Calculated properties

r²SCAN gives Lu2IrSiTe (P63/mmc) a magnetic moment of 0.0 μB per atom. HSE gives monoclinic strontium phosphide (SrP₃) (No. 12) a theoretical least direct gap of 0.96 eV. r²SCAN+rVV10 predicts that orthorhombic LaPS₄ (No. 52) has a volume of 23 Å³ per atom. r²SCAN, of the electrons alone, at long wavelengths predicts that rhombohedral CaLaNSe (No. 160) has a refractive index of 2.571 and a birefringence of 0.106. r²SCAN+rVV10 gives triclinic SiP₂OF₂ (No. 1) a formation energy of -2.2 eV per atom. r²SCAN+rVV10 with independent particles and r²SCAN+rVV10's gap predicts that monoclinic LiGeSbTe₃ (No. 9) (gap: own, wavelength: 589, thickness: 500) has a spread of the onset of absorption between polarisations of 0.39 eV, an absorption coefficient at 589 nm of 74.04 per μm, a limiting solar efficiency of a film 500 nm thick of 15.9 % and an electronic permittivity by independent particles of 30.32. r²SCAN+U gives tetragonal manganese fluoride (MnF₄) (No. 122) a bulk modulus of 2 GPa. r²SCAN+rVV10 predicts that orthorhombic thallium lanthanum selenide (TlLaSe₃) (No. 59) has a density of 6.45 g/cm³, an energy above competing phases of 58 meV/atom and a cohesive energy of 4.25 eV/atom. r²SCAN+rVV10 predicts that zinc blende MnTe has a hole mass in the heaviest direction of 3.76 mₑ, a holes' distance to the next band at their edge of 0.08 eV, an electrons' least distance to the next band, among the states near their edge of 0.30 eV and a holes' least distance to the next band, among the states near their edge of 0.00 eV. Experiment gives MnTe (hexagonal, P63/mmc) a hole mass of 0.35 m_e (single crystal, 2.5e+17 carriers per cm³, 100 K, p-type, from thermopower and resistivity). r²SCAN+rVV10 gives triclinic Ge₂SiO₄(BO₃) (No. 1) a volume of 14 Å³ per atom. a learned potential, which relaxed it where DFT didn't gives LaNi2B2 (I4/mmm) a volume, as a learned potential alone relaxes it of 13.22 Å³ per atom, a formation energy, as a learned potential alone relaxes it of -0.345 eV per atom and an energy above rivals, as a learned potential alone relaxes it of 131 meV per atom. r²SCAN predicts that triclinic Li₂TaSbO₆ (No. 2) has an electronic permittivity of 3.53, a lowest optical vibration at Γ of 39 cm⁻¹, a highest vibration at Γ, with the longitudinal shift of 778 cm⁻¹, a lowest polar vibration of 224 cm⁻¹ and a static birefringence of 1.87.